{"formula": "interstitial C at the asymmetric 52.2° grain boundary (3 -4 0)/(2 -11 10) (Σ75) in bcc Mo", "case": "site ranked 2 of 140 from the most stable by a learned potential, 0.67 solute atoms per nm²", "xc": "LAK + Landauer transport", "remark": "the same calculation in r2SCAN missed its lab check on pure metals' clean boundaries", "Δγ_GB (specific resistance change from the clean GB) [fΩ m²]": 0.014, "specific resistance (resistance × area) [fΩ m²]": 1.01, "mean electron reflection probability for incidence from the (3 -4 0) grain [%]": 53.9, "mean electron reflection probability for incidence from the (2 -11 10) grain [%]": 53.1, "areal Landauer conductance [×10¹⁵ S/m²]": 0.5284}
{"formula": "hcp Ru asymmetric 22° GB (10 -9 -1 7)/(5 -11 6 7) with interstitial O", "case": "site ranked 3 of 136 by stability with a machine-learned interatomic potential (1 = most stable), 0.84 solute atoms/nm²", "xc": "r2SCAN + Landauer transport", "remark": "this method missed its lab check on pure metals' clean boundaries; the solute changed the boundary's structure", "Δγ_GB (specific resistance change from the clean GB) [fΩ m²]": -0.021, "specific resistance (resistance × area) [fΩ m²]": 0.641, "mean electron reflection probability for incidence from the (10 -9 -1 7) grain [%]": 49.9, "mean electron reflection probability for incidence from the (5 -11 6 7) grain [%]": 51.1, "areal Landauer conductance [×10¹⁵ S/m²]": 0.7872}
{"formula": "Ru-doped Σ5 (310)[001] symmetric tilt grain boundary in fcc Cu", "case": "substituted for Cu, areal solute concentration 1.24 atoms/nm²", "xc": "PBEsol + Landauer transport", "remark": "the same calculation in r2SCAN missed its lab check on pure metals' clean boundaries; what a magnetic solute adds depends strongly on the functional; the functionals differ on the solute's moment; may not be converged; its magnetic state is unsure", "Δγ_GB (specific resistance change from the clean GB) [fΩ m²]": 0.161, "specific resistance (resistance × area) [fΩ m²]": 0.313, "mean electron reflection probability [%]": 26.4, "areal Landauer conductance [×10¹⁵ S/m²]": 0.8442}
{"formula": "interstitial H atom at the (210) boundary of a Σ5 [001] symmetric tilt bicrystal of CsCl-type RuAl", "case": "solute coverage of 2.51 nm⁻²", "xc": "LAK + Landauer transport", "remark": "the same calculation in r2SCAN missed its lab check on pure metals' clean boundaries; may not be converged", "Δγ_GB (specific resistance change from the clean GB) [fΩ m²]": 0.28, "specific resistance (resistance × area) [fΩ m²]": 2.22, "mean electron reflection probability [%]": 74.7, "areal Landauer conductance [×10¹⁵ S/m²]": 0.3361}
{"formula": "C_i at the fcc Ir asymmetric Σ75 (3 -4 0)/(2 -11 10) GB (52.2° misorientation)", "case": "site ranked 1 of 160 by stability with a machine-learned interatomic potential (1 = most stable), 0.9 solute atoms/nm²", "xc": "PBEsol + Landauer transport", "remark": "the same calculation in r2SCAN missed its lab check on pure metals' clean boundaries", "Δγ_GB (specific resistance change from the clean GB) [fΩ m²]": 0.021, "specific resistance (resistance × area) [fΩ m²]": 0.594, "mean electron reflection probability for incidence from the (3 -4 0) grain [%]": 55.2, "mean electron reflection probability for incidence from the (2 -11 10) grain [%]": 54.5, "areal Landauer conductance [×10¹⁵ S/m²]": 0.9234}
{"formula": "Co at the Σ5 (001) twist grain boundary in fcc Rh", "case": "substituting for Rh, 2.77 solute atoms per nm²", "xc": "LDA + Landauer transport", "remark": "the same calculation in r2SCAN missed its lab check on pure metals' clean boundaries; what a magnetic solute adds depends strongly on the functional; may not be converged", "Δγ_GB (specific resistance change from the clean GB) [fΩ m²]": 0.043, "specific resistance (resistance × area) [fΩ m²]": 0.463, "mean electron reflection probability [%]": 52.3, "areal Landauer conductance [×10¹⁵ S/m²]": 1.130}
{"formula": "magnesium replacing aluminum at a Σ5 (310)[001] symmetrical tilt boundary in CsCl-structured NiAl", "case": "solute coverage of 1.29 nm⁻²", "xc": "LAK + Landauer transport", "remark": "the same calculation in r2SCAN missed its lab check on pure metals' clean boundaries; may not be converged", "Δγ_GB (specific resistance change from the clean GB) [fΩ m²]": -0.006, "specific resistance (resistance × area) [fΩ m²]": 0.589, "mean electron reflection probability [%]": 37.0, "areal Landauer conductance [×10¹⁵ S/m²]": 0.6285}
{"formula": "Si on the Ni site at the (101) twin boundary in MnP-type NiSi", "case": "solute coverage of 1.98 nm⁻²", "xc": "PBEsol + Landauer transport", "remark": "the same calculation in r2SCAN missed its lab check on pure metals' clean boundaries; a lower structure may exist; may not be converged", "Δγ_GB (specific resistance change from the clean GB) [fΩ m²]": -0.31, "specific resistance (resistance × area) [fΩ m²]": 1.30, "mean electron reflection probability [%]": 45.1, "areal Landauer conductance [×10¹⁵ S/m²]": 0.3473}
{"formula": "Mn in place of Si at the (011) twin boundary in C54-phase TiSi2", "case": "areal solute density 3.53 atoms/nm², lattice parameters ordered a < b < c", "xc": "LDA + Landauer transport", "remark": "the same calculation in r2SCAN missed its lab check on pure metals' clean boundaries; what a magnetic solute adds depends strongly on the functional; the functionals differ on the solute's moment; may not be converged", "Δγ_GB (specific resistance change from the clean GB) [fΩ m²]": 1.08, "specific resistance (resistance × area) [fΩ m²]": 1.87, "mean electron reflection probability [%]": 53.3, "areal Landauer conductance [×10¹⁵ S/m²]": 0.2847}